DFT results

Compound, Symmetry, Case, Method, Remark, E_f [eV]
tetragonal ordered Mg0.5Zn0.5O, P-42_1m, "V_O (q = 0) (next to 3 Mg and 1 Zn), 32-atom supercell, referenced to the pure elements", hybrid DFT (HSE06), -, 5.55
monoclinic CuAu3Mg, C2/c, "Cu_Mg (q = 0), 30-atom supercell, referenced to the pure elements", MACE-MPA-0 (machine-learned potential), -, 1.29
tetragonal SnInAg14, P4/mmm, "V_Ag (q = 0) (site 5 of 5), 32-atom supercell, referenced to the pure elements", DFT (r2SCAN), -, 0.62
tetragonal Cu2Sr5O8, I4/mmm, "Cu_i (q = 0), 45-atom supercell, referenced to the pure elements", DFT (PBEsol), -, 1.12
trigonal Sn2Ga3PtCa3, P31m, "Sn_Ga (q = 0), 27-atom supercell, referenced to the pure elements", r2SCAN+SOC, doubtful: it includes the strain energy of another functional's geometry, -0.03
trigonal ordered Hf0.75Ti0.25Se2, P-3m1, "V_Se (q = 0) (site 3 of 4), 36-atom supercell, referenced to the pure elements", r2SCAN+D3(BJ)+SOC, doubtful: it includes the strain energy of another functional's geometry, 2.22
cubic ZnRhZrMg, F-43m, "V_Zn (q = 0), 32-atom supercell, referenced to the pure elements", DFT (r2SCAN), -, 0.87
SrBi2ZrO6, R3, "neutral Bi-on-Sr antisite, 40-atom cell, from the pure elements", DFT (r2SCAN), -, 5.50
cubic Ni2ZrSc, Fm-3m, "V_Sc (q = 0), 32-atom supercell, referenced to the pure elements", mBEEF, doubtful: it includes the strain energy of another functional's geometry, 2.37
tetragonal VCu3S4, I-42m, "Vac_V (q = 0), 32-atom supercell, referenced to the pure elements", revTPSS, doubtful: it includes the strain energy of another functional's geometry, 4.29
orthorhombic Mo2WNbSe8, Imm2, "V_Se (q = 0) (site 4 of 4), 24-atom supercell, referenced to the pure elements", rVV10, "doubtful: the cells may differ in a second way, such as a distortion that only some of them made, so their differences needn't come from the stated change", 2.64
orthorhombic Mn2CaNAs, Cmcm, "As_N (q = 0), 30-atom supercell, referenced to the pure elements", DFT (PBEsol), -, 2.44